{"formula": "GaAl2PSb2", "sg": "Cm", "case": "(010) surface, 8.4 Å film", "xc": "r2SCAN", "electron affinity [eV]": 4.07}
{"formula": "SrSn2As2", "sg": "No. 166", "case": "(11-20) surface plane, 6.3-Å-thick slab", "xc": "HSE06", "electron affinity [eV]": 2.98}
{"formula": "Na2PdH4", "sg": "No. 139", "case": "(101) surface plane, 12.3-Å-thick slab", "xc": "mTASK", "electron affinity [eV]": 0.51}
{"formula": "CsHS", "sg": "No. 87", "case": "(101) surface plane, 6.0-Å-thick slab", "xc": "PBEsol", "electron affinity [eV]": 1.17}
{"formula": "InGa3P3As", "sg": "R3m", "case": "(11-20) surface, 9.9 Å film", "xc": "PBEsol", "electron affinity [eV]": 4.33}
{"formula": "Cs3ClBr2", "sg": "No. 164", "case": "(10-10) surface plane, 17.4-Å-thick slab", "xc": "r2SCAN", "remark": "doubtful: two programs disagree under PBEsol", "electron affinity [eV]": 0.54}
{"formula": "NaNiO2", "sg": "Pmmn", "case": "(100) surface, 4.2 Å film", "xc": "r2SCAN", "electron affinity [eV]": 3.96}
{"formula": "Pb4SnSe2Te3", "sg": "No. 107", "case": "(100) surface plane, 8.9-Å-thick slab", "xc": "PBEsol", "electron affinity [eV]": 4.09}
{"formula": "orthorhombic-I HfO2", "case": "(010) surface plane, 5.0-Å-thick slab", "xc": "PBEsol", "electron affinity [eV]": 3.39, "lab value": "HfO2 (phase not stated): electron affinity = 2.5 eV"}
{"formula": "CsTlTeSe2", "sg": "No. 12", "case": "(010) surface plane, 10.7-Å-thick slab", "xc": "r2SCAN", "electron affinity [eV]": 2.86}
{"formula": "BaSrZnP2", "sg": "No. 36", "case": "(010) surface plane, 8.3-Å-thick slab", "xc": "HSE06", "electron affinity [eV]": 1.27}
{"formula": "CsTbS2", "sg": "No. 166", "case": "(11-20) surface plane, 4.1-Å-thick slab", "xc": "PBEsol", "electron affinity [eV]": 3.53}